## Cl-terminated Si(111) (one Cl per top-layer Si atom), surface Si atom (bonded to 3 Si, and to C of the adsorbate; 2.0 Å below the adsorbate-free surface's top heavy atom) beside reacted AlMe2(OiPr) (split into C4H10AlClO (with Cl from the slab, with no bond to the surface) and CH3 (on Si)), areal coverage of 0.87 per square nanometer
PBEsol ΔSCF on r²SCAN+rVV10 geometries results
remark: its lab check passed, but had no case like this; other products may be lower
Si 2p3/2 binding energy (referenced to the vacuum level of the adsorbate-free surface, calibrated to one measured line): 105.14 eV
silicon 2p3/2 core-electron binding energy shift (ΔCEBE) from the same level in the substrate: 0.01 eV

## bare monoclinic-phase HfO$_{2}$ (001) substrate, surface Hf atom (bonded to 6 O; 0.9 Å below the adsorbate-free surface's top heavy atom) beside intact adsorbed hexafluorobutadiene, areal coverage of 0.95 per square nanometer
r²SCAN ΔSCF on r²SCAN+rVV10 geometries results
remark: its lab check passed, but had no case like this; the surface is metastable, as it has a lower form; its calibration, in a metal, may not carry over; at best metastable, as a reacted form is lower; a bond of the surface opens; less sure for a transition metal in a compound
Hf 4f7/2 binding energy (referenced to the vacuum level of the adsorbate-free surface, calibrated to one measured line): 22.14 eV

## the aqueous cleavage of the Si-H bond of SiH(CH3)2-H (a cluster model of hydrogen-rich SiC or SiCO) by water, 3 further explicit waters, in pure water, direct path with no adduct
r²SCAN-D4/SMD//B3LYP-D4 results
remark: this method missed its lab check
ΔG‡ at 25 °C (maximum rise in G from the reactants or any prior minimum): 129.5 kJ/mol
log10 of the pseudo-first-order Eyring rate constant per bond in s⁻¹ at 25 °C in pure water: -9.9

## reaction MoO2(acac)2* → MoO(acac)2* + O* on Mo(110) precovered with 1.1 acac per nm², 1.75 nm² cell, acac: acetylacetonate
rev-vdW-DF2 results
remark: this method missed its lab check on clean surfaces' barriers; the program warned about an electronic state; the saddle has no imaginary mode on a rigid slab; the search may have missed a lower arrangement of the layer
forward activation barrier from the adsorbed reactant: 0.43 eV

## cadmium telluride, $\mathrm{Nb_{Cd}}$ center
DD-RSH-CAM results
minimum stable charge state: 0.00 e

## gallium(III) nitride, $\mathrm{Fe_{Ga}}$-$\mathrm{F_{i}}$ associate, spin state with total moment 3 μB for defect charge +1 and 4 μB for defect charge 0, metastable form of the defect at charge 0
DD-r²SCAN results
remark: the same atoms are lower as another defect; may be a broken-symmetry spin state; the pair isn't bound at some charges; from an extrapolated curve; such barriers missed their lab check, and real ones can be far lower
height of the crossing point above the initial-state minimum in the configuration coordinate diagram, electron capture at q = +1: 1.87 eV
activation barrier for capture of an electron at charge +1, Marcus model: 2.31 eV
E$_{b}$,p (classical, CC diagram, q = 0 before capture): 0.02 eV
hole capture barrier from Marcus theory (initial charge state 0): 0.02 eV

## rutile stannic oxide in P4$_{2}$/mnm, tetragonal, $\mathrm{Ir_{Sn}}$ center, charge +2, spin 1/2, about D2h symmetry, nucleus: Sn with 6 O at 2.04 to 2.16 Å, 3.75 Å from the atom with the most spin, mean of 4 alike
DD-PBE0 on HSE06 geometries results
site spin magnetisation (Voronoi-cell integration): -0.001 electrons

## a-InGaZnO (In:Ga:Zn = 1:4:1), Ga atom (bonded to 5 O; 3.49 Å from the defect) at an O vacancy holding two H (charge 0; as two H on metals; the missing O was bonded to 3 Ga and 1 Zn; nearest metals Ga at 1.7 Å, Ga at 2.0 Å, Ga at 2.4 Å, Zn at 2.7 Å and Ga at 3.5 Å)
DFT (r2SCAN) results
remark: not checked against measurements; a learned potential made the glass; with the core hole its sign may differ
initial-state ΔBE(Ga 1s) vs. the Ga mean in the defect-free film: -0.23 eV
Ga 1s binding energy shift without final-state effects, relative to the same atom in the absence of the defect: 0.03 eV

## amorphous Ga-Zn mixed oxide with a molar Ga-to-Zn ratio of 1:1, hydroxyl's H at interstitial H (charge -1; with two electrons trapped on metals)
DFT (r2SCAN) results
remark: such values missed their lab check, which had only other elements; a learned potential made the glass; some sites may ionize in a larger cell; most sites include a lasting rearrangement of the glass
mean magnitude of the ²H quadrupolar coupling constant C_Q over 33 sites: 0.233 MHz
lowest absolute value of C_Q(²H) across 33 sites: 0.109 MHz
max abs(C_Q) for ²H over 33 sites: 0.313 MHz
1σ variation over 33 sites in the unsigned ²H NMR quadrupolar coupling C_Q: 0.051 MHz
absolute ²H quadrupole coupling constant C_Q, averaged over the 12 sites where the attached O is coordinated by 1 Ga and 1 Zn: 0.240 MHz
absolute ²H quadrupole coupling constant C_Q, averaged over the 8 sites where the attached O is coordinated by 1 Ga and 2 Zn: 0.213 MHz

## α-Al2O3 in R-3c, Hf on Al's site next to La on Al's site, charge +2, spin 1/2, about C1 symmetry, nucleus: Hf with 6 O at 1.99 to 2.08 Å, part of the defect, 5.39 Å from the atom with the most spin
PBEsol on HSE06 geometries results
remark: the isotropic part lacks core polarization
isotropic hyperfine coupling constant of ¹⁷⁷Hf: -0.73 MHz
axial part (A∥ − A$_{iso}$)/2 of the ¹⁷⁷Hf hyperfine tensor: 0.04 MHz

## amorphous SiO$_{2}$ with a surface OH density of 4.1 nm⁻², band of the torsion of CH3 bonded to C (mixed with the Hf-N stretch of N bonded to two C and Hf; one mode per cell) at the reacting site before the step (O)2Hf(NEtMe)2* + H2O → (O)2Hf(NEtMe)(OH)* + HNEtMe (earlier: Hf(NEtMe)4 binds at O-H and loses NEtMe as HNEtMe, then the grafted group loses NEtMe as HNEtMe to another O-H), slab model with a cell area of 1.5 nm²
DFT-PBEsol results
remark: not checked against measurements; one small patch, and a learned potential made the glass; less sure, as it couples to atoms that were held; rough, from few k-points
IR band intensity per simulation cell (sum over both field directions parallel to the surface): 46 km/mol

## a-InGaZnO (In:Ga:Zn = 1:1:4), O atom (bonded to 1 Ga and 3 Zn; 2.97 Å from the defect) at interstitial H (charge -1; as a hydroxyl; nearest metals Zn at 2.5 Å, In at 2.6 Å, Zn at 2.9 Å, In at 2.9 Å and Zn at 3.4 Å)
DFT (r2SCAN) results
remark: not checked against measurements; a learned potential made the glass; metals trap two of the electrons, and in HSE06 such forms are almost never as stable as charge +1; includes a lasting rearrangement of the glass; without the cell's charged background, about 0.2 eV higher per unit of positive charge; with the core hole its sign may differ
initial-state ΔBE(O 1s) vs. the O mean in the defect-free film: 0.61 eV
O 1s binding energy shift without final-state effects, relative to the same atom in the absence of the defect: 0.29 eV